V_O near the interface of m-HfO₂ (001) over amorphous SiO₂, 0.2 Å into the monoclinic HfO2 from interface 1, at a site bonded to 2 Hf + 1 Si by HISS (remark: one site in one model; a metastable level in HSE06; the same calculation in HSE06 missed its lab check) -> (+1/0) charge transition level above the VBM of monoclinic HfO₂ 3.30 eV